Compound; Space group; Functional; Emission linewidth of Eu²⁺ at room temperature [meV]
KLiSiF6; F-43m; a calculation of Eu²⁺'s light (r2SCAN+U ΔSCF and a learned potential's force constants); 284